Simulation summary

formula & symmetry & method & remark & average electronic part of the relative permittivity & directionally averaged long-wavelength refractive index \\
\hline
RbP3 & I4/mcm & GGA-PBEsol & doubtful & 5.879 & 2.425 \\